a single Ru adatom on Cu(100) with Mg in a quarter of its top layer was studied in r2SCAN+rVV10 (remark: the adatom is metastable, as it's lower once it enters or rearranges the surface; the added element's arrangement is assumed), where its nearest-neighbor Cu distance at the lowest-energy site equals 2.40 Å, its height above the topmost atom of the clean surface at the most stable adsorption site equals 1.31 Å, its atoms-in-molecules (AIM) charge at the lowest-energy site equals -0.44 e and its unsigned Hirshfeld spin moment of the adatom in its ground-state adsorption site equals 2.11 μB.
Within PBEsol, antipolar orthorhombic (Pbca) HfO2 with Al on 6.25% of the cation sites and compensating vacancies on 1.56% of the O sites (clamped to the polar phase's (001) plane at -3% biaxial strain, in its own lowest orientation, one quasi-random Hf30Al2O63 cell) (remark: not checked against measurements) is found to have a smallest pseudocubic lattice constant of 4.848 Å, an intermediate pseudocubic lattice parameter of 5.062 Å and a longest edge of the pseudocubic cell of 5.232 Å.